First-principles data

Compound & Symmetry & Functional & Remark & Alloy formation enthalpy from the Fm$\bar{3}$m parent compounds YAg$_{2}$In and YAu$_{2}$In [meV per atom] \\
\hline
Y2Ag3AuIn2 & P-4m2 & r2SCAN+rVV10 & doubtful: it includes the strain energy of another functional's geometry & -6.452 \\